Computed values

formula, space group, method, result
BONH₂, P2₁/c, r2SCAN meta-GGA, mean atomic volume 9.3 Å³ per atom
PbBiHfO4Cl, P21/c, r2SCAN+rVV10, mean atomic volume 16.3 Å³ per atom
In₄Te₂Se, Pnnm, r2SCAN+rVV10, enthalpy of formation -0.42 eV/atom
CdBi₂, P2₁/c, r2SCAN+rVV10, ρ 9.60 g/cm³; cohesive energy (E_coh) 2.07 eV/atom; DOS at the Fermi level 0.45 per eV per atom
CrTiTaO₆, P4₂nm, HSE06 hybrid DFT, theoretical energy gap 3.55 eV
HfTa₇Ge₈As₇Se, Pm, r2SCAN meta-GGA, mean atomic volume 17.2 Å³ per atom
Sc2PdSi3, P21/m, "a learned potential, on a structure that the potential relaxed and DFT didn't", "mean atomic volume of the structure optimised with a machine-learned potential and not with DFT 15.93 Å³ per atom; MLFF formation energy E_form of the MLFF-optimised structure without DFT re-optimisation -0.739 eV/atom; energy relative to competing phases from a machine-learning potential, on a geometry optimized with the potential but not with DFT 70 meV atom⁻¹"
Cu₃Sn₂Sb, P6₃/mmc, r2SCAN meta-GGA, magnetic moment per atom 0.00 μ_B/atom